DFT results

Crystal & Space group & Theory & Remark & Mixing energy relative to ZrC and HfC in the Fm-3m structure [meV per atom] \\
\hline
ordered Hf0.5Zr0.5C & P4/mmm & r2SCAN+rVV10 & doubtful: it includes the strain energy of another functional's geometry & 5.975 \\